Simulation summary

formula, symmetry, system, functional, remark, result, experiment
FLi, "P63mc, hexagonal", -, r²SCAN, -, electronic contribution to the dielectric constant 1.83; lowest optical phonon frequency ω_opt(Γ) 92 cm-1; frequency of the highest optical mode at the Γ point (LO–TO splitting included) 685 cm-1, FLi (phase not stated): electronic permittivity = 1.96 (4 K)
Na2Se4TiZn, "I-42m, tetragonal", without spin polarization, r2SCAN+rVV10, -, density 4.35 g/cm^3; E_coh per atom 3.60 eV per atom, -
CuO5RhZn3, "P3m1, trigonal", temperature: 300, "Boltzmann equation in PET-MAD, on a structure that the potential relaxed and DFT didn't", -, "average lattice thermal conductivity at 300 K from the Boltzmann transport equation with a machine-learned potential 22.85 W m⁻¹ K⁻¹; maximum directional lattice thermal conductivity κ_lat at T = 300 K (BTE with MLIP force constants) 27.29 W m⁻¹ K⁻¹; lowest directional lattice thermal conductivity at 300 K from the Boltzmann transport equation with a machine-learning interatomic potential 13.99 W m⁻¹ K⁻¹; anisotropy factor κ_lat(max)/κ_lat(min) at T = 300 K from the BTE with MLIP force constants 1.95; isotopically pure mean κ_L at 300 K (MLIP, BTE) 24.70 W m⁻¹ K⁻¹; average fractional linewidth Γ/ω at T = 300 K from the phonon BTE with an ML potential 0.7 %", -
Ag3BaSb2, "P-3m1, trigonal", -, r²SCAN, -, net magnetic moment μ 0.00 μB per atom, -
CdClCs3I4, "I4/mcm, tetragonal", -, r2SCAN+rVV10, -, density 4.42 g/cm^3; energy above the lowest-energy combination of other phases 42 meV/atom; E_coh per atom 2.74 eV per atom, -
Cd2Hg4Tm2Zn, "C2/m, monoclinic", -, r²SCAN, 4f moments left out, net magnetic moment μ 0.00 μB per atom, -
NaMo2P4H, P21/m, -, r2SCAN+rVV10, without LO-TO splitting, top zone-centre optical mode 2079 cm-1, -
CaSiZn, "F-43m, cubic", -, "HSE06, of the electrons alone, at long wavelengths", -, optical anisotropy Δn 0.000; index of refraction 3.620, -
Bi2CaMn2, "P21/m, monoclinic", -, r²SCAN, -, density 7.12 g/cm^3; energy above the lowest-energy combination of other phases 33 meV/atom; E_coh per atom 3.01 eV per atom, -
Zr2Fe12P7, P-6, -, r²SCAN, -, calculated energy gap 0.00 eV, -
Ag5O2, "R-3m, rhombohedral", -, r²SCAN, -, mean atomic volume 19.3 Å^3/atom, -
Li2BeH4, I-4, -, r²SCAN, -, net magnetic moment μ 0.00 μB per atom, -
Na3O4P, "I-42m, tetragonal", -, HSE06, -, calculated energy gap 5.77 eV, -
AlCdZr3, "Cmmm, orthorhombic", -, anisotropic Eliashberg theory in r2SCAN, -, r2SCAN superconducting critical temperature from the anisotropic Eliashberg equations 7.3 K, -
Ag2ISr2, "R-3m, rhombohedral", -, r2SCAN+rVV10, -, mean atomic volume 32.9 Å^3/atom, -
NaVTeO6, P3, -, the Bethe-Salpeter equation (on r2SCAN's bands), -, BSE binding energy of the lowest singlet exciton 0.987 eV; splitting between the lowest singlet and the lowest bright exciton 0.000 meV; total oscillator strength of the first bright excitonic transition 0.20 per nm³; singlet–triplet energy gap ΔE_ST 327.5 meV, -
LiMg2ReO6, R3, -, r²SCAN, -, density 5.44 g/cm^3; energy above the lowest-energy combination of other phases 53 meV/atom; E_coh per atom 5.29 eV per atom, -
Br6MnTl2V, "P21/c, monoclinic", -, r2SCAN+U+rVV10, -, electron effective mass m* 0.96 m_0, -
CaInBrCl2, Cmcm, -, r2SCAN+rVV10, -, enthalpy of formation -1.94 eV per atom, -
Sr2AgReO6, P21/c, -, r²SCAN, -, net magnetic moment μ 0.00 μB per atom, -
CuAl4, P4/mcc, -, PBE, -, mean atomic volume 16.4 Å^3/atom, -
Al2CuLi, "Fm-3m, cubic", -, r²SCAN, -, enthalpy of formation -0.20 eV per atom, -
Y2BeZn2Si, P3m1, -, r²SCAN, -, enthalpy of formation -0.45 eV per atom, -
Zr5Sn3, P63/mcm, -, r2SCAN+rVV10, -, "signed spin polarisation of the current (majority +, minority −) 0.0 %; RMS Fermi velocity v_F,rms 3.45 10⁵ m/s; ħω_p (minimum over directions) 2.11 eV; resistivity–mean free path product 29.3 10⁻¹⁶ Ω m²; product of bulk resistivity and mean free path along the most favourable axis 20.0 10⁻¹⁶ Ω m²; product of bulk resistivity and mean free path along the least favourable axis 38.2 10⁻¹⁶ Ω m²", -